[r2SCAN meta-GGA] GaN, platinum in an interstitial position, charge-state-specific ground-state geometry (remark: not checked against measurements): relaxation volume in charge state +1 with the Fermi level at the valence band maximum = 23.5 Å^3, ΔV_rel (q = +1, EF = EC) = 29.2 Å^3, gradient of formation energy against tensile biaxial strain, (001) plane, charge +1, p-type limit (EF at VBM) = -478 meV/%, lowest slope of formation energy vs. tensile strain among defect orientations, uniaxial stress along [100], charge +1, Fermi level at the valence band maximum = -187 meV/%, formation energy change per unit tensile strain under [100] uniaxial stress, highest value over orientations, q = +1, EF at the valence band maximum = -109 meV/%
[optB88-vdW//rev-vdW-DF2] step in which adsorbed CH₃CNC and adsorbed O react to give adsorbed CH₂CNC and adsorbed OH on Rh(111) (remark: not checked against measurements): ΔE_rxn (species adsorbed separately) = 0.35 eV